Q: What does r2SCAN+SOC give for a Tl dopant on a Sn site (site 2 of 5) in ordered Sn₀.₅Ge₀.₂Si₀.₃ (#160) (20% Tl)?
A: The density of states N(E) averaged over approximately EF ± 0.4 eV is 0.341 states/eV per atom.

Task: estimate the r2SCAN+D3(BJ) result for Si₅C₃Ge₂ (#8).
Answer: density of states N(E) averaged over approximately EF ± 0.4 eV 0.097 states/eV per atom

Q: What does PBEsol give for ordered Hf₀.₂Zr₀.₂Ti₀.₆N (#44)?
A: The density of states N(E) averaged over approximately EF ± 0.4 eV is 0.406 states/eV per atom and the mixing energy relative to HfZr₄N₅ and HfTi₄N₅ in the Immm structure is 32.12 meV/atom.

Task: estimate the vdW-DF-C09 result for calcite-type FeBO3 (R-3c) (remark: not the ground state).
Answer: density of states N(E) averaged over approximately EF ± 0.4 eV 0.611 states/eV per atom, spin polarization P close to the Fermi level -45.74 % and largest on-site spin moment 3.812 Bohr magnetons
As measured, FeBO3 (R-3c) has an ordered moment of 4.7 μB (for Fe, 77 K).

Q: What does r2SCAN give for a sheet of Ta3NbS8 (remark: doubtful)?
A: The density of states N(E) averaged over approximately EF ± 0.4 eV is 0.545 states/eV per atom.

Task: estimate the r2SCAN result for InGaBAs₃ (#156).
Answer: density of states N(E) averaged over approximately EF ± 0.4 eV 0.041 states/eV per atom

Q: What does r2SCAN give for a neutral Ru antisite on the Y site in YRu₃B₂ (#191) (36-atom cell)?
A: The density of states N(E) averaged over approximately EF ± 0.4 eV is 0.609 states/eV per atom.

Task: estimate the PBE result for In substituting for Ta in a sheet of TaS2 (25% In).
Answer: density of states N(E) averaged over approximately EF ± 0.4 eV 0.384 states/eV per atom

Task: estimate the PBEsol result for an In dopant on a Sn site in NbSnS₂ (#194) (1 in 8).
Answer: density of states N(E) averaged over approximately EF ± 0.4 eV 0.360 states/eV per atom

Q: What does r2SCAN give for a neutral N vacancy (next to 6 Nb) in TaNb2N3 (P-6m2) (under +1.5% of biaxial strain in the (0001) plane, 24-atom cell)?
A: The density of states N(E) averaged over approximately EF ± 0.4 eV is 0.298 states/eV per atom.

Task: estimate the rev-vdW-DF2 result for NbMoWReS8 (Pmm2).
Answer: density of states N(E) averaged over approximately EF ± 0.4 eV 0.409 states/eV per atom and mixing energy relative to NbW₂ReS₈ and NbMo₂ReS₈ in the Pmm2 structure -0.352 meV/atom

Q: What does PBEsol give for the neutral Ba vacancy in Ba₂N (#166) (36-atom cell)?
A: The density of states N(E) averaged over approximately EF ± 0.4 eV is 0.476 states/eV per atom.

Q: What does TPSS give for a Cr dopant on a Fe site in LiFeP (#129) (25% Cr)?
A: The density of states N(E) averaged over approximately EF ± 0.4 eV is 0.598 states/eV per atom, the spin polarization P close to the Fermi level is -26.95 %, the net spin magnetisation per cell is 2.303 Bohr magnetons and the largest on-site spin moment is 0.798 Bohr magnetons.

Q: What does PBEsol give for Pt₃Ge₂ (#63)?
A: The density of states N(E) averaged over approximately EF ± 0.4 eV is 0.377 states/eV per atom.

Q: What does PBEsol give for a neutral Ni antisite on the Cu site in NiCuAl (#156) (27-atom cell)?
A: The density of states N(E) averaged over approximately EF ± 0.4 eV is 0.601 states/eV per atom.

Q: What does PBEsol give for a Ge dopant on an Al site (site 2 of 4) in Ru₅Cu₂Al₇ (#123) (7.14% Ge)?
A: The density of states N(E) averaged over approximately EF ± 0.4 eV is 0.464 states/eV per atom.

Q: What does PW91 give for TiTaO₄ (#109)?
A: The density of states N(E) averaged over approximately EF ± 0.4 eV is 0.492 states/eV per atom.

Q: What does vdW-DF-cx give for a Zr dopant on a Hf site in Hf₂TiVN₄ (#65) (25% Zr)?
A: The density of states N(E) averaged over approximately EF ± 0.4 eV is 0.433 states/eV per atom, the spin polarization P close to the Fermi level is 4.35 %, the net spin magnetisation per cell is 1.821 Bohr magnetons and the largest on-site spin moment is 1.183 Bohr magnetons.

Q: What does LDA give for NbIrSi (#62)?
A: The density of states N(E) averaged over approximately EF ± 0.4 eV is 0.407 states/eV per atom.

Task: estimate the PBE result for a neutral Nb antisite on the Hf site in HfNbAl₆ (#12) (48-atom cell).
Answer: density of states N(E) averaged over approximately EF ± 0.4 eV 0.256 states/eV per atom

Q: What does PBEsol give for a Ta dopant on a W site in tetragonal WSi₂ (1 in 9)?
A: The density of states N(E) averaged over approximately EF ± 0.4 eV is 0.172 states/eV per atom.

Q: What does r2SCAN give for Ti substituting for Nb in Nb2CIn MAX phase (P63/mmc) (1 in 16)?
A: The density of states N(E) averaged over approximately EF ± 0.4 eV is 0.423 states/eV per atom.

Q: What does r2SCAN give for TaVC (#164)?
A: The density of states N(E) averaged over approximately EF ± 0.4 eV is 0.402 states/eV per atom.

Task: estimate the PBEsol result for Sr₂HfRuO₆ (#87).
Answer: density of states N(E) averaged over approximately EF ± 0.4 eV 0.295 states/eV per atom, spin polarization P close to the Fermi level -63.76 % and largest on-site spin moment 1.058 Bohr magnetons

Q: What does LDA give for ordered W₀.₅Mo₀.₅N (#25)?
A: The density of states N(E) averaged over approximately EF ± 0.4 eV is 0.505 states/eV per atom.

Task: estimate the r2SCAN result for a Bi dopant on a Ta site in TaNb₂C₃ (#71) (under +2% of biaxial strain in the (001) plane ({110} on the underlying cubic axes), 1 in 5).
Answer: density of states N(E) averaged over approximately EF ± 0.4 eV 0.293 states/eV per atom

Task: estimate the PBE+D3(BJ) result for the neutral Hf vacancy in Hf₃SnSe₈ (#164) (36-atom cell).
Answer: density of states N(E) averaged over approximately EF ± 0.4 eV 0.428 states/eV per atom

Task: estimate the r2SCAN result for a neutral Ta antisite on the Al site (site 2 of 6) in TiTa₂NbAl₁₂ (#47) (32-atom cell).
Answer: density of states N(E) averaged over approximately EF ± 0.4 eV 0.271 states/eV per atom

Q: What does PBE+D3(BJ) give for Sb substituting for Se in WVS3Se (P3m1) (1 in 4)?
A: The density of states N(E) averaged over approximately EF ± 0.4 eV is 0.387 states/eV per atom.

Task: estimate the PBE result for a neutral Ca vacancy in CaCu5 (P6/mmm) (36-atom cell).
Answer: density of states N(E) averaged over approximately EF ± 0.4 eV 0.378 states/eV per atom

Task: estimate the PBEsol result for substitutional Si in hcp Mg (#194) (6.25% Si).
Answer: density of states N(E) averaged over approximately EF ± 0.4 eV 0.394 states/eV per atom

Task: estimate the r2SCAN result for Sb substituting for Si in Ir4SiGe3 (R3) (1 in 4) (remark: doubtful: the average over energy may be far from the value at the Fermi level itself, and can even change the other way).
Answer: density of states N(E) averaged over approximately EF ± 0.4 eV 0.212 states/eV per atom